Computed values

At the SOGGA level, the (001) facet of VNi₃ (Pmmn) (thickness t = 8.7 Å) shows an electron work function of 5.0 eV.